DFT results

YIn2AlN4 (P2/m); DFT-LDA; arithmetic mean of the Voigt and Reuss shear moduli: 107.4 GPa; E_Hill: 269.5 GPa; Voigt-Reuss-Hill Poisson ratio ν_VRH: 0.255; polycrystalline longitudinal elastic wave velocity vl: 6.800 km s⁻¹; polycrystalline transverse sound velocity: 3.900 km s⁻¹
ordered Si0.25Ge0.75 (P-4m2), biaxially strained by +1.2% in the (001) plane; SevenNet-l3i5 (machine-learned potential); E_strain: 2.304 meV atom⁻¹; direction-averaged in-plane stress σip (positive for tension): 1.332 GPa
ordered In0.75Ga0.25Te (P3m1); r2SCAN+D3(BJ); lowest ω_opt(Γ) (< 0 if imaginary): 16.58 cm⁻¹
ordered Hf0.75Ti0.25N (Pm-3m); DFT (PBEsol); DOS within ~0.2 eV of EF: 0.373 states/eV per atom; arithmetic mean of the Voigt and Reuss shear moduli: 178.6 GPa; E_Hill: 444.9 GPa; elastic modulus C11: 638.4 GPa; elastic modulus C12: 118.2 GPa; elastic modulus C44: 138.2 GPa